Simulation summary

Crystal & Space group & Functional & Remark & Mixing enthalpy with respect to P3121 CuGe₄ and P3121 CuGa₄ [meV atom⁻¹] \\
\hline
Ga₈Cu₃Ge₄ & C2, no. 5 & HSE06 & doubtful: it includes the strain energy of another functional's geometry & -38.70 \\